| crystal | symmetry | system | method | remark | result |
|---|---|---|---|---|---|
| CaIn2Bi | P4/mmm | neutral native Ca interstitial, 32-atom supercell, referenced to the pure elements | PET-OMat-S (machine-learned potential) | - | formation energy 0.7 eV |
| Rh2B | Pnma | (010) surface, 3.8 Å film | vdW-DF-cx | - | work function 5.0 eV |
| Y5ZrN6 | C2/m | O dopant on a N site (site 1 of 2), site fraction 1/18 | LDA | doubtful: it includes the strain energy of another functional's geometry | substitution energy -2.6 eV |
| CaFeNiAs2 | - | (100)-oriented film, ~8 Å thick | r²SCAN | not the ground state | density of states within about 0.2 eV of the Fermi level 0.395 states/eV per atom; spin polarisation near the Fermi level 24.52 %; largest spin moment on one atom 2.765 μB |